Calculated properties

Formula, System, Functional, Remark, Result
clean W(110) surface, "bis(acetylacetonato)dioxomolybdenum adsorbed on a full inhibitor layer of bis(dimethylamino)dimethylsilane (bound by SiMe2(NMe2)2 → SiC4H12N* + C2H6N*; 1.3 per nm²), slab cell with a surface area of 1.48 nm²", transition-state theory on r2SCAN+rVV10, "not checked against measurements; the inhibitors move aside, over an unknown barrier; with estimated vibrations", log10(A_des / s⁻¹) for molecular desorption at 250 °C 22.9
a-HfO2 with a surface OH coverage of 6.7 per nm², "Hf(NO3)4 adsorbed on a full inhibitor layer of acetylacetone (enol) (bound by Hacac + OH* → C5H7O2* + H2O; 3.3 per nm²), less one molecule per cell,, slab cell with a surface area of 1.19 nm²", transition-state theory on r2SCAN+rVV10, not checked against measurements; one patch of a glass that a learned potential made; with estimated vibrations, log10(A_des / s⁻¹) for molecular desorption at 250 °C 17.7
a-Ta2O5 with a surface OH coverage of 4.7 per nm², "MoCl5 adsorbed on a full inhibitor layer of acetylacetone (enol) (bound by Hacac + OH* → C5H7O2* + H2O; 3.1 per nm²), slab cell with a surface area of 1.27 nm²", transition-state theory on r2SCAN+rVV10, not checked against measurements; one patch of a glass that a learned potential made; the slab has a lower form; with estimated vibrations, log10(A_des / s⁻¹) for molecular desorption at 400 °C 17.4; log10 of the molecular desorption rate constant in s⁻¹ at 550 °C 11.5
"amorphous MoO3 with 4.1 OH per nm² (a model of molybdenum's native oxide), carrying the product of O-H* + Ru(acac)2(CO)2 → O-Ru(acac)(CO)2* + Hacac", "H2 adsorbed, 1.46 nm² cell", transition-state theory on r2SCAN+rVV10, not checked against measurements; one patch of a glass that a learned potential made; the precursor's own reaction is doubtful, log10(A_des / s⁻¹) for molecular desorption at 250 °C 12.5; log10 of the molecular desorption rate constant in s⁻¹ at 250 °C 12.9; log10 of the molecular desorption rate constant in s⁻¹ at 350 °C 12.9; log10 of the molecular desorption rate constant in s⁻¹ at 450 °C 12.8